{"compound": "BaLaMg2Rh", "space_group": "P4/mmm", "method": "r²SCAN", "remark": "metallic, and in good metals electrons carry most of the heat", "bulk over shear modulus": 1.85, "longitudinal sound speed [km/s]": 3.85, "transverse sound speed [km/s]": 2.16, "mean sound speed [km/s]": 2.40, "Debye temperature [K]": 229, "minimum lattice thermal conductivity [W/(m K)]": 0.47}